Crystal, System, Method, Co–C interatomic distance (central atom to ligand) [angstrom], C2H4-Co-C2H4 angle [degrees]
gaseous Co(C2H4)2⁺, "triplet, cation of: bis(ethylene)cobalt", ωB97X-D3(BJ), 2.129, 180